| compound | symmetry | system | method | mean-field Curie temperature by linear response [K] | Curie-Weiss temperature by linear response [K] | magnon bandwidth by linear response [meV] | spin-wave stiffness by linear response [meV Å²] |
|---|---|---|---|---|---|---|---|
| MnCoAl | I4mm, no. 107 | transition: Curie | r2SCAN linear response | 1569 | 576 | 1001 | 352 |